Compound; System; Theory; Remark; Log10 of the uptake rate on oxidised Co over that on SiO2 (150 °C); Log10 of the uptake rate on oxidised Co over that on SiO2 (250 °C); Log10 of the uptake rate on oxidised Co over that on SiO2 (350 °C)
wurtzite CoO(0001) with 5.7 bridging OH per nm² (a model of cobalt's native oxide) versus amorphous SiO2 with 4.1 OH per nm²; initial uptake of (cyclopentadienyl)tris(dimethylamido)hafnium with no inhibitor, precursor at 10 Pa; transition-state theory on r²SCAN+rVV10 (no better than guessing on published processes); "this method missed its lab check on sticking probabilities; first steps on ideal surfaces, not a film's selectivity; one patch of a glass that a learned potential made; the slab has a lower form; this approach missed its lab check on selectivity; uptake on oxidised Co may be too high"; 0.0; 0.0; 0.0